DFT results

Formula & Symmetry & Theory & Result \\
\hline
Li$_{3}$PrP$_{2}$ & No. 164 & DFT-r2SCAN & conduction-band effective mass parallel to the ab plane 0.27 m₀; m$_{e}$* along c 0.42 m₀ \\
V$_{6}$CrCo & No. 65 & DFT-r2SCAN & bulk elastic modulus 199 GPa \\
PdZn$_{2}$Al$_{6}$ & No. 71 & DFT-r2SCAN & Pd 4d partial density of states at the Fermi level per eV per Pd atom 0.063; Zn 3d partial density of states at the Fermi level per eV per Zn atom 0.011; Al 3p partial density of states at the Fermi level per eV per Al atom 0.27 \\
barium fluorotitanate & No. 148 & DFT-r2SCAN & theoretical band gap E$_{g}$ 5.55 eV \\
TlCaPuBr$_{6}$ & No. 163 & r2SCAN+U & saturation magnetic polarisation J$_{s}$ 0.17 T \\
Ba$_{2}$Pt$_{6}$InGe & No. 12 & DFT-r2SCAN & Drude plasma energy ħΩ_p 2.89 eV; root-mean-square Fermi velocity 4.60 ×10⁵ m/s; product of resistivity and mean free path 30.3 ×10⁻¹⁶ Ω m²; lowest Drude plasma frequency 2.00 eV; max. plasma freq. 3.45 eV; product of bulk resistivity and mean free path (ρ$_{0λ}$) along the optimal axis 24.0 ×10⁻¹⁶ Ω m² \\
MgFeIrO6 & P-31c & r2SCAN+U & EFG V$_{zz}$ (O) 6.63 ×10²¹ V/m²; EFG asymmetry (O) 0.18; O quadrupolar coupling magnitude 4.11 MHz; highest NQR transition frequency for O 1.22 MHz \\
YFeO3 & P63/mmc & r2SCAN+U & average QTAIM atomic volume of Y 12.0 Å³; average QTAIM atomic volume of Fe 9.1 Å³; average QTAIM atomic volume of O 14.0 Å³ \\
Ni4Pd5 & Immm & DFT-HSE06 & theoretical band gap E$_{g}$ 0.00 eV \\
Pt$_{2}$PdSn & No. 123 & DFT-r2SCAN & real part of the dielectric constant at a wavelength of 633 nm -2.0; ε$_{2}$ at 633 nm 43 \\
C$_{20}$H$_{16}$ClNO & No. 2 & r2SCAN+rVV10 shifted to the HSE06 gap & theoretical offset of the absorption onset above the band gap 0.06 eV; E$_{onset}$ (direct absorption, α = 10/μm) 4.08 eV; absorption coefficient at 589 nm from direct transitions 0.00 per μm; ideal PCE at 0.5 μm absorber thickness (direct transitions only) 4.6 % \\
ZnInCl3 & P1 & r2SCAN+rVV10 & m$_{e}$* 0.59 m₀ \\